Simulation summary

With PET-OMat-S (machine-learned potential), we obtain for Ca3LaIn4 [I-4m2, tetragonal] a bulk modulus K of 37 GPa. Calculations on lanthanum lutetium oxide [P21/m, monoclinic] with MACE-MPA-0 (machine-learned potential) yield a mean atomic volume of 15 Å^3/atom.